Calculated properties

rhombohedral Mn2Gd2Cl in R-3m by PBE -> net spin moment 2.91 μB/atom
β-AgI by r2SCAN+rVV10 -> net spin moment 0.00 μB/atom